DFT results

Au₈Zn₂Al [C2/m], ε_biax = -3% in the (100) plane, all other strains zero
functional: HISS
density of states within about 0.4 eV of the Fermi level: 0.213 states/eV per atom

Sr₂SH₂ [P3̄m1], [11̄00], [0001] shear strain component = +2.25%
functional: HSE
theoretical smallest direct gap: 4.081 eV
median energy of the optical transitions: 7.894 eV
energy relative to the unstrained cell: 1.089 meV/atom
shear stress: 0.732 GPa

LuFe₂CoC [P4/mmm]
functional: GGA-PBEsol
remark: doubtful: the cell is unstable against strain in DFT
bulk modulus: 210 GPa

MoMnCoZn [F4̄3m]
functional: r²SCAN
theoretical band gap: 0.0 eV

CaCdOS [P6₃mc]
functional: MACE-MPA-0 (machine-learned potential)
remark: without LO-TO splitting
highest zone-center phonon frequency: 531 cm⁻¹

BePb₃S₄ [P4̄3m], in the unit cell of BeCd₃S₄
functional: HSE
density of states within about 0.2 eV of the Fermi level: 0.098 states/eV per atom

SrPdCuZn [R3m]
functional: vdW-DF3-opt1
volume: 21 Å³ per atom

MnBi₂S₄ [C2/m], ↑↓↑↓ spin stacking of (001) planes
functional: WC
theoretical band gap: 0.7 eV

V₃PdCu [I4mm]
functional: GGA-PBEsol
volume: 13 Å³ per atom

MnSn₂TaO₈ [Immm]
functional: MACE-MPA-0 (machine-learned potential)
transverse speed of sound in a polycrystal: 3.406 km/s
elastic Debye temperature: 492.0 K

Ta₄MoSe₁₀ [Cm]
functional: r²SCAN
density of states within about 0.4 eV of the Fermi level: 0.410 states/eV per atom

Mg₂LaTaO₆ [R3̄]
functional: HSE
remark: doubtful: two programs disagree under PBEsol
mean electron effective mass: 1.30 electron masses

Ni₇Ge [Pmm2]
functional: GGA-PBEsol
volume: 11 Å³ per atom

ordered Mg₀.₂₅Cd₀.₅Zn₀.₂₅Se [P4̄2m]
functional: r²SCAN
mean electron effective mass: 0.14 electron masses

Ca4Mn3Zn [Pmm2], at 3 GPa
functional: r²SCAN
lattice constant a: 3.842 Å
lattice constant b: 4.558 Å
lattice constant c: 11.51 Å
density: 3.218 g/cm³
mean distance to the nearest neighbour: 2.894 Å
shortest distance from Zn to its first shell of neighbours: 2.653 Å

Hf₂ZrCo₃ [P4/mmm]
functional: GGA-PBEsol
lowest optical phonon at the zone centre (negative if imaginary): 56.31 cm⁻¹